{"compound": "tetragonal Ba4Bi2Te(2 1 3) slab", "space_group": "#122", "method": "r2SCAN+rVV10", "γ_surf [J m⁻²]": 0.6}
{"compound": "AgAu2TaTe4", "space_group": "P3m1", "system": "(0001) surface", "method": "r2SCAN+rVV10", "remark": "perhaps lowered by a distortion", "γ_surf [J m⁻²]": 0.4}
{"compound": "tetragonal LiAg2VO4(1 1 0) slab", "space_group": "#121", "system": "another cut", "method": "r²SCAN", "remark": "may be polar", "γ_surf [J m⁻²]": 1.0}
{"compound": "orthorhombic MnCo2B(2 0 1) slab", "space_group": "#62", "method": "r²SCAN", "γ_surf [J m⁻²]": 2.6}
{"compound": "rhombohedral Ta3V3MoSe14(0001) slab", "space_group": "#146", "method": "r2SCAN+D4", "γ_surf [J m⁻²]": 0.1}
{"compound": "monoclinic BaCaPd3PtTl2In2(0 1 2) slab", "space_group": "#6", "method": "GGA-PBEsol", "γ_surf [J m⁻²]": 0.7}
{"compound": "trigonal V2W(10-10) slab", "space_group": "#164", "method": "r²SCAN", "γ_surf [J m⁻²]": 2.8}
{"compound": "hexagonal TlAl3Mo3O11(10-13) slab", "space_group": "#186", "method": "r²SCAN", "remark": "perhaps lowered by a distortion", "γ_surf [J m⁻²]": 1.6}
{"compound": "tetragonal Sr2Sc7Hf2In3C3O2(0 0 1) slab", "space_group": "#99", "method": "GGA-PBEsol", "γ_surf [J m⁻²]": 0.4}
{"compound": "tetragonal Ba40RuBi16O15(1 0 0) slab", "space_group": "#107", "method": "r2SCAN+rVV10", "γ_surf [J m⁻²]": 0.8}
{"compound": "trigonal Zr24O7N20(0001) slab", "space_group": "#162", "method": "r²SCAN", "γ_surf [J m⁻²]": 0.1}
{"compound": "monoclinic Mo3Ga3Si2As(1 3 -1) slab", "space_group": "#5", "method": "r2SCAN+rVV10", "γ_surf [J m⁻²]": 2.0}
{"compound": "cubic ordered Hg0.125Cd0.875Te(3 3 1) slab", "space_group": "#216", "method": "r2SCAN+rVV10", "γ_surf [J m⁻²]": 0.5}
{"compound": "Sn5O6", "space_group": "Cc", "system": "(010) surface", "method": "r²SCAN", "γ_surf [J m⁻²]": 0.5}
{"compound": "orthorhombic Mg2In12Sn10PTe23(0 1 1) slab", "space_group": "#44", "method": "r2SCAN+rVV10", "γ_surf [J m⁻²]": 0.4}
{"compound": "Zr2TiMoSi2", "space_group": "P-4m2", "system": "(001) surface", "method": "r²SCAN", "γ_surf [J m⁻²]": 2.2}